First-principles data

Crystal  Theory  Remark  Reaction energy (each species adsorbed separately) [eV]
CH3OH* + Cl* → CH3O* + HCl* on Mo(321)  RPBE//rev-vdW-DF2  not checked against measurements  1.09
the reaction CHC* → CH* + C* on Ru(0001)  optB88-vdW//rev-vdW-DF2  not checked against measurements  -0.32